When Cd1 Li2 Sb2 Sr1 [Pmc21] is calculated with PET-MAD-S 1.6 (machine-learned potential), the frequency of the lowest Γ-point optical mode (negative values denote imaginary frequencies) is 38.40 cm-1.

When ordered W0.2Mo0.8 [Fmmm] is calculated with PET-OMAD-S (machine-learned potential), the volume is 15.4 Å3/atom.

When Pt4Ge3Si3 [P-6m2] (+3% uniaxial strain along [11-20]) is calculated with PBE, the volume is 17.4 Å3/atom.

We ran revTPSS on Al1 O6 Tl1 Zr2 [Amm2] and found that its theoretical Eg (direct) is 3.235 eV.